DFT results

H2O2* → OOH* + H* on Mo(110) precovered with 10.7 O/nm², lateral cell area: 1.12 nm² by harmonic transition-state theory on rev-vdW-DF2 (remark: this method missed its lab check on clean surfaces' barriers; the layer has a lower arrangement that the search missed; any barrier to entering the layer is left out; only an estimate, as no saddle converged) -> log10 of the reactive sticking coefficient at 300 °C, neglecting site blocking by the layer -2.6
the reaction Ru(cymene)(chd)* → Ru(cyclo[C(CH(CH3)2)CHCHC(CH2)CHCH])(chd)* + H* on Ru(0001) precovered with 7.5 O per nm², 1.59 nm² cell, chd: 1,3-cyclohexadiene, cymene: p-cymene by harmonic transition-state theory on RPBE//rev-vdW-DF2 (remark: any barrier to entering the layer is left out; may be too fast, as any rise to the separated fragments isn't counted) -> log10 of the reactive sticking coefficient at 300 °C, neglecting site blocking by the layer -18.2
reaction Rh(acac)(cod)* → Rh(acac)* + cod* on Rh(211) precovered with 7.3 CO per nm², 1.78 nm² cell, acac: acetylacetonate, cod: 1,5-cyclooctadiene by harmonic transition-state theory on RPBE//rev-vdW-DF2 (remark: DFT didn't follow the whole path; may be too fast, as any rise to the separated fragments isn't counted) -> log10 of the reactive sticking coefficient at 300 °C, neglecting site blocking by the layer -57.0